DFT results

GaIn5As3Sb3 in Pmm2, under biaxial strain of +0.75% in the (100) plane
functional: r²SCAN
R(589 nm): 39.30 %
refractive index at 589 nm: 3.933
refractive index at 193 nm: 0.939
Im(ñ) at 193 nm: 2.224

AlNi5Se2 in I4/mmm
functional: TASK
R(589 nm): 57.47 %
refractive index at 589 nm: 2.609
Im(ñ) at 589 nm: 3.393
refractive index at 193 nm: 1.891
Im(ñ) at 193 nm: 1.385

SnHgSTe in I-4m2, in the unit cell of PbSnSTe
functional: r²SCAN
R(589 nm): 52.52 %
refractive index at 589 nm: 3.725
Im(ñ) at 589 nm: 3.010
refractive index at 193 nm: 1.305
Im(ñ) at 193 nm: 1.452

rutile RuO2, +2.25% shear, axes [100] and [001]
functional: TPSS
R(589 nm): 46.97 %
refractive index at 589 nm: 0.600
Im(ñ) at 589 nm: 1.402
refractive index at 193 nm: 2.228
Im(ñ) at 193 nm: 1.244

Lu2Pt2O7 in Fd-3m, -3.6% biaxial strain in the (111) plane
functional: PBEsol
remark: doubtful: two programs disagree under PBEsol
R(589 nm): 26.27 %

CdZnCaSeO6 in R3, in the unit cell of CaZnCdTeO6
functional: HSE06
R(589 nm): 9.972 %
refractive index at 589 nm: 1.923
Im(ñ) at 589 nm: 0.000
refractive index at 193 nm: 2.009
Im(ñ) at 193 nm: 0.284

Co6TiTa in I4mm
functional: GAM
remark: doubtful
R(589 nm): 62.94 %
refractive index at 589 nm: 4.422
Im(ñ) at 589 nm: 4.281
refractive index at 193 nm: 0.976
Im(ñ) at 193 nm: 2.086

SnHgAg2S2Se2 in Cm
functional: B3PW91
R(589 nm): 24.42 %
refractive index at 589 nm: 2.872
refractive index at 193 nm: 2.144
Im(ñ) at 193 nm: 1.317

K2H4CoSe2O10 in P-1
functional: HSE06
R(589 nm): 5.828 %
refractive index at 589 nm: 1.637
Im(ñ) at 589 nm: 0.000
refractive index at 193 nm: 1.863
Im(ñ) at 193 nm: 0.109

BiF3 in Cmcm
functional: GW (G0W0 from r²SCAN)
remark: doubtful: the result may owe much to the strain of another method's geometry
R(589 nm): 7.686 %
refractive index at 589 nm: 1.767
refractive index at 193 nm: 2.101
Im(ñ) at 193 nm: 0.000
observed: BiF3 (cubic, Fm-3m): refractive index 1.74 (at 589 nm)

Au2Pd6Re in C2/m, under biaxial strain of +0.5% in the (010) plane
functional: r²SCAN
R(589 nm): 68.77 %
refractive index at 589 nm: 2.890
Im(ñ) at 589 nm: 4.677
refractive index at 193 nm: 1.081
Im(ñ) at 193 nm: 1.709

NiBaCl6 in R-3m, 1 GPa
functional: PBEsol
R(589 nm): 21.11 %
refractive index at 589 nm: 1.519
Im(ñ) at 589 nm: 1.165
refractive index at 193 nm: 2.218
Im(ñ) at 193 nm: 0.412

CoLiN in Pmn21
functional: TPSS
R(589 nm): 55.34 %
refractive index at 589 nm: 3.086
Im(ñ) at 589 nm: 3.309
refractive index at 193 nm: 1.685
Im(ñ) at 193 nm: 1.702

Pt2TiSe6 in C2/m
functional: rev-vdW-DF2
R(589 nm): 48.20 %
refractive index at 589 nm: 3.795
Im(ñ) at 589 nm: 2.513
refractive index at 193 nm: 1.636
Im(ñ) at 193 nm: 1.566

Pd3Pt3Y2 in Pmmm
functional: r²SCAN
R(589 nm): 53.57 %
refractive index at 589 nm: 4.762
Im(ñ) at 589 nm: 2.798
refractive index at 193 nm: 1.180
Im(ñ) at 193 nm: 1.954

NiCeSi in P63/mmc
functional: PBEsol
remark: doubtful: differences from other cells or methods may come from unequal k-meshes, smearings or other settings
R(589 nm): 55.67 %
refractive index at 589 nm: 2.779
Im(ñ) at 589 nm: 3.285

Al2Ru in I4/mmm, +2% uniaxial strain parallel to [110]
functional: SCAN
R(589 nm): 42.88 %
refractive index at 589 nm: 4.590
Im(ñ) at 589 nm: 0.946
refractive index at 193 nm: 2.296
Im(ñ) at 193 nm: 2.584

HIrS2 in Pmn21
functional: evGW0@r²SCAN
remark: doubtful
R(589 nm): 35.92 %
refractive index at 589 nm: 3.932
Im(ñ) at 589 nm: 0.468

atokite (SnPd3), under biaxial strain of +1.5% in the (111) plane
functional: AK13
R(589 nm): 67.88 %
refractive index at 589 nm: 2.708
Im(ñ) at 589 nm: 4.469
refractive index at 193 nm: 1.307
Im(ñ) at 193 nm: 1.657

AuSbSn in R-3m
functional: BEEF-vdW
R(589 nm): 70.86 %
refractive index at 589 nm: 2.163
Im(ñ) at 589 nm: 4.437
refractive index at 193 nm: 0.650
Im(ñ) at 193 nm: 1.908

W3CrC2N2 in P-6m2
functional: optB86b-vdW
R(589 nm): 60.77 %
refractive index at 589 nm: 3.469
Im(ñ) at 589 nm: 3.925
refractive index at 193 nm: 1.999
Im(ñ) at 193 nm: 2.321

CuZn5SiO8 in Immm
functional: PBEsol
R(589 nm): 12.39 %
refractive index at 589 nm: 2.040
Im(ñ) at 589 nm: 0.269
refractive index at 193 nm: 1.916
Im(ñ) at 193 nm: 0.747

Ag2ZnSiO4 in I-4
functional: r²SCAN0
R(589 nm): 8.589 %
refractive index at 589 nm: 1.829
Im(ñ) at 589 nm: 0.000
refractive index at 193 nm: 2.000
Im(ñ) at 193 nm: 0.279

WMn2Ge in P4/mmm, +2.25% biaxial strain in the (001) plane, other dimensions held
functional: PBEsol
R(589 nm): 61.08 %
refractive index at 589 nm: 3.619
Im(ñ) at 589 nm: 3.983
refractive index at 193 nm: 1.502
Im(ñ) at 193 nm: 2.786

BiAsSb2S3Te3 in Pm
functional: r²SCAN+D3(BJ)
R(589 nm): 53.92 %
refractive index at 589 nm: 5.146
Im(ñ) at 589 nm: 2.627
refractive index at 193 nm: 1.015
Im(ñ) at 193 nm: 1.607

SnHfSe4 in P-42c
functional: PBEsol
R(589 nm): 29.20 %
refractive index at 589 nm: 3.169
Im(ñ) at 589 nm: 0.723
refractive index at 193 nm: 1.499
Im(ñ) at 193 nm: 1.693

BaVO3 in Pm-3m
functional: r²SCAN
R(589 nm): 17.59 %
refractive index at 589 nm: 2.440
Im(ñ) at 589 nm: 0.100
refractive index at 193 nm: 1.886
Im(ñ) at 193 nm: 0.940

CrCoF6 in R-3
functional: PBEsol
R(589 nm): 8.898 %
refractive index at 589 nm: 1.317
Im(ñ) at 589 nm: 0.643
refractive index at 193 nm: 1.542
Im(ñ) at 193 nm: 0.501

CuSn2Zn3O6 in P4mm
functional: r²SCAN+D3(BJ)
remark: doubtful: a missing or small moment may come from starting with too little spin, or none
R(589 nm): 17.96 %
refractive index at 589 nm: 2.441
Im(ñ) at 589 nm: 0.249
refractive index at 193 nm: 1.882
Im(ñ) at 193 nm: 0.889

cubic TiS2 in Fd-3m, +3.38% shear, axes [001] and [110]
functional: AM05
R(589 nm): 38.79 %
refractive index at 589 nm: 2.283
Im(ñ) at 589 nm: 2.035
refractive index at 193 nm: 1.035
Im(ñ) at 193 nm: 1.770
observed: unstrained TiS2 (P-3m1): refractive index 3.7

TiCaO3 in P4/mbm
functional: HSE06+BSE
R(589 nm): 18.46 %
refractive index at 589 nm: 2.507
observed: TiCaO3 (perovskite, optically isometric): refractive index 2.38 (at 589 nm, stabilised by a few per cent calcium aluminate in solid solution)

CaNbVO6 in Cm, +4.5% shear strain between [010] and [100]
functional: r²SCAN
remark: doubtful: two programs disagree under PBEsol
R(589 nm): 17.09 %
Im(ñ) at 193 nm: 1.261